DFT results

HISS run on H_i near the a-Al2O3/a-InGa3Zn2O8 interface, 1.3 Å into the amorphous InGa3Zn2O8 from interface 2, bonded to 1 O at charge +1, bonded to 1 Ga + 1 In at charge -1 (remark: one site in one model; a metastable level in HSE06; not converged with the cell's size; its depth differs with its charge; the same calculation in HSE06 missed its lab check) finished: Fermi level above the amorphous InGa3Zn2O8 VBM at which charge states 0 and -1 have equal formation energy = 2.58 eV
HISS run on an O vacancy near the interface of amorphous HfO2 on amorphous InGa3Zn2O8, 2.0 Å into the amorphous HfO2 from interface 2, at a site bonded to 3 Hf (remark: one site in one model; one charge is only metastable; not converged with the cell's size; a charge may be bound only by the small cell; a lower structure may be missing; the same calculation in HSE06 missed its lab check) finished: Fermi level above the amorphous InGa3Zn2O8 VBM at which charge states +2 and 0 have equal formation energy = 4.51 eV